| Formula | Space group | Theory | Lattice vibrational free energy at 50 K [meV per atom] | Lattice vibrational free energy at 100 K [meV per atom] | Lattice vibrational free energy at 200 K [meV per atom] | Lattice vibrational free energy at 298 K [meV per atom] | Lattice vibrational free energy at 600 K [meV per atom] | Lattice vibrational free energy at 1000 K [meV per atom] |
|---|---|---|---|---|---|---|---|---|
| Pt5Se4 | P21/c | r2SCAN | 29 | 25 | 5 | -26 | -163 | -406 |